Computed values

formula, space group, theory, bulk modulus [GPa]
Ga₆P₅Sb, P3m1, PET-OMat-S (machine-learned potential), 66